Simulation summary

hybrid DFT (HSE06) run on hafnon (hafnium silicate), Sn replacing Hf (Sn_Hf), charge -1, spin 1/2, about D2d symmetry, nucleus: Si with 4 O at 1.61 to 1.63 Å, 3.65 Å from the atom with the most spin, mean of 4 alike (remark: this charge is never the stable one; the isotropic part lacks core polarization) finished: weakest principal silicon-29 hyperfine coupling = -14.6 MHz, middle principal silicon-29 HFC value by magnitude = -14.7 MHz, silicon-29 hyperfine interaction along the principal axis of strongest coupling = -18.9 MHz
PBEsol on HSE06 geometries run on cubic yttrium oxide in Ia-3, cubic, H at an interstitial site next to H at an interstitial site (H_i–H_i), charge -1, spin 1/2, about C3 symmetry, nucleus: Y with 6 O at 2.26 to 2.32 Å and 1 H at 2.46 Å, 2.46 Å from the atom with the most spin, mean of 3 alike (remark: this charge is never the stable one) finished: Voronoi spin population of the atom = -0.001 electrons